Pd4Ni2Pt3 in Fmm2; EAM (force field); transverse speed of sound in a polycrystal: 2.069 km/s; elastic Debye temperature: 289.1 K
Y2Ag2MgGa2 in C2/m; PET-MAD-S 1.6 (machine-learned potential); transverse speed of sound in a polycrystal: 2.266 km/s; elastic Debye temperature: 272.1 K